Calculated properties

At the DFT-HSE06 level, Al on Ga's site next to interstitial N in wurtzite GaN [P63mc] (charge +2, spin 1/2, about C1 symmetry, nucleus: N with 1 N at 1.18 Å and 1 Al at 1.91 Å, part of the defect and with the most spin) shows a ¹⁴N HFC principal value A$_{ii}$ (lowest in magnitude) of -10.4 MHz, a nitrogen-14 hyperfine interaction tensor eigenvalue with the middle absolute value of -12.9 MHz, a principal ¹⁴N hyperfine coupling constant of largest magnitude of 78.9 MHz and a core-polarization correction to the ¹⁴N Fermi-contact hyperfine coupling of -30.5 MHz.
According to DFT-HSE06, a Fe-for-Si substitution (Fe$_\text{Si}$) in orthorhombic disilicon dinitride oxide (Si$_2$N$_2$O) [Cmc2$_1$] (charge +1, spin 3/2, about C1 symmetry, nucleus: N with 2 Si at 1.74 to 1.76 Å and 1 Fe at 1.80 Å, 1.8 Å from the atom with the most spin) (remark: the ground state is unsure) has a ¹⁴N HFC principal value A$_{ii}$ (lowest in magnitude) of -1.52 MHz, a nitrogen-14 hyperfine interaction tensor eigenvalue with the middle absolute value of 5.13 MHz, a principal ¹⁴N hyperfine coupling constant of largest magnitude of -6.69 MHz and a core-polarization correction to the ¹⁴N Fermi-contact hyperfine coupling of -0.61 MHz.
According to DFT-HSE06, interstitial Ta in beta-Si3N4 [P63/m] (charge -2, spin 1/2, about C1 symmetry, nucleus: N with 3 Si at 1.70 to 1.82 Å, 3.25 Å from the atom with the most spin) (remark: a lower, rearranged state exists) has a ¹⁴N HFC principal value A$_{ii}$ (lowest in magnitude) of 3.81 MHz, a nitrogen-14 hyperfine interaction tensor eigenvalue with the middle absolute value of 3.90 MHz, a principal ¹⁴N hyperfine coupling constant of largest magnitude of 6.33 MHz and a core-polarization correction to the ¹⁴N Fermi-contact hyperfine coupling of -0.57 MHz.
According to DFT-HSE06, H in an interstitial position (H$_\text{i}$) in c-boron nitride (charge 0, spin 1/2, about C3v symmetry, nucleus: N with 4 B at 1.51 to 1.57 Å, 1.51 Å from the atom with the most spin, mean of 3 alike) has a ¹⁴N HFC principal value A$_{ii}$ (lowest in magnitude) of -1.91 MHz, a nitrogen-14 hyperfine interaction tensor eigenvalue with the middle absolute value of -5.86 MHz, a principal ¹⁴N hyperfine coupling constant of largest magnitude of -6.74 MHz and a core-polarization correction to the ¹⁴N Fermi-contact hyperfine coupling of -0.06 MHz.
At the DFT-HSE06 level, a N vacancy defect (Vac$_\text{N}$) in wurtzite aluminum nitride [P6$_3$mc] (charge -2, spin 1/2, about Cs symmetry, nucleus: N with 4 Al at 1.86 to 1.95 Å, 3.51 Å from the atom with the most spin, mean of 2 alike) shows a ¹⁴N HFC principal value A$_{ii}$ (lowest in magnitude) of 24.6 MHz, a nitrogen-14 hyperfine interaction tensor eigenvalue with the middle absolute value of 24.7 MHz, a principal ¹⁴N hyperfine coupling constant of largest magnitude of 31.7 MHz and a core-polarization correction to the ¹⁴N Fermi-contact hyperfine coupling of -1.84 MHz.